Computed values

According to r2SCAN+U, monoclinic Ba₃CuSb₂O₉ (C2/m, No. 12) has a mean local plus induced spin moment per Cu atom of 1 μB.
At the r2SCAN+rVV10 level, monoclinic Na₂MnHf₂Te₆ (C2/m, No. 12) shows a mean local plus induced spin moment per Mn atom of 5 μB.
According to r2SCAN+U, K2ZnCoF6 (Fm-3m) has a mean local plus induced spin moment per Co atom of 3 μB.
According to r²SCAN, tetragonal Sr₃Ag₂Fe₂O₅Se₂ (I4/mmm, No. 139) has a mean local plus induced spin moment per Fe atom of 4.8 μB.
According to r²SCAN, trigonal TlMnTeO₆ (P312, No. 149) has a mean local plus induced spin moment per Mn atom of 2.32 μB.
According to r²SCAN, Ba2NiPtO6 (Fm-3m) has a mean local plus induced spin moment per Ni atom of 2.05 μB and a mean local plus induced spin moment per Pt atom of 1.94 μB.
According to r²SCAN, triclinic PbRuF₆ (P-1, No. 2) has a mean local plus induced spin moment per Ru atom of 2 μB.
According to r²SCAN, tetragonal FeGaAl (I4mm, No. 107) (remark: With all its spins parallel, the crystal lies 140 meV per spin above this order in r2SCAN, which is far less than in the model. So its spins don't follow the model, and none of these values can be relied on) has a mean local plus induced spin moment per Fe atom of 0.83 μB.
According to r²SCAN, monoclinic BaPdO(AsO₄) (C2/c, No. 15) (remark: Some of its fitted couplings may be false, so none of these values can be relied on) has a mean local plus induced spin moment per Pd atom of 0.20 μB.
According to r2SCAN+rVV10, K2ReBr2Cl4 (C2/m) has a mean local plus induced spin moment per Re atom of 3 μB.
At the r2SCAN+U level, monoclinic ZnVO(PO₄) (C2/c, No. 15) shows a mean local plus induced spin moment per V atom of 2 μB.
According to r2SCAN+U, monoclinic Ba₂FeAs₂O₆ (C2/m, No. 12) has a mean local plus induced spin moment per Fe atom of 4 μB.
At the r²SCAN level, cubic MnTeS (F-43m, No. 216) shows a mean local plus induced spin moment per Mn atom of 3.08 μB.
At the r²SCAN level, orthorhombic YCrS₃ (Pnma, No. 62) shows a mean local plus induced spin moment per Cr atom of 3 μB.
At the r²SCAN level, K2CrHf2S6 (C2/m) shows a mean local plus induced spin moment per Cr atom of 4 μB.
At the r2SCAN+U level, rhombohedral Li₂Tl₂NiF₆ (R-3m, No. 166) shows a mean local plus induced spin moment per Ni atom of 2 μB.
According to r²SCAN, monoclinic Hf₄Mn₂In₅ (P2/m, No. 10) has a mean local plus induced spin moment per Mn atom of 2.23 μB.
According to r2SCAN+U+rVV10, triclinic CuFeBr₃Cl (P1, No. 1) has a mean local plus induced spin moment per Fe atom of 5 μB.
At the r²SCAN level, tetragonal Cu₂FeGeS₄ (I-4, No. 82) shows a mean local plus induced spin moment per Fe atom of 4 μB.
According to r2SCAN+U, trigonal RbPbCrF₆ (P3, No. 143) has a mean local plus induced spin moment per Cr atom of 3 μB.
According to r²SCAN, tetragonal Ba₂GdO₄ (I4/mmm, No. 139) has a mean local plus induced spin moment per Gd atom of 5.99 μB.
At the r²SCAN level, CaMg6VO8 (P4/mmm) shows a mean local plus induced spin moment per V atom of 2.91 μB.
At the r²SCAN level, monoclinic Zn₂MnPd₂O₈ (C2/m, No. 12) shows a mean local plus induced spin moment per Mn atom of 3 μB.
At the r²SCAN level, trigonal Ba₃Rh₂HfO₉ (P-3m1, No. 164) shows a mean local plus induced spin moment per Rh atom of 1 μB.
According to r²SCAN, monoclinic Ba₅Ru₂O₉(O₂) (C2/c, No. 15) (remark: With all its spins parallel, the crystal lies 264 meV per spin above this order in r2SCAN, which is far more than in the model. So its spins don't follow the model, and none of these values can be relied on) has a mean local plus induced spin moment per Ru atom of 2.87 μB.